DFT results

| Compound | Space group | Functional | Remark | Density of electronic states g(E) within roughly 0.2 eV on either side of the Fermi level [states/eV per atom] | Fermi velocity averaged over the Fermi surface [10⁵ m/s] |
|---|---|---|---|---|---|
| ZnAl | P4/nmm | rMGGAC | doubtful | 0.299 | 11.62 |